compound & space group & system & functional & remark & highest optical phonon frequency at Γ [cm^-1] \\
\hline
Bi2 Cd1 Pb1 & I-42d, #122 & - & PET-OMAD-S (machine-learned potential) & without LO-TO splitting & 136 \\
CdHg2ZnTeS3 & Amm2 & +4.5% shear strain between [010] and [001] & GAM & without LO-TO splitting & 259 \\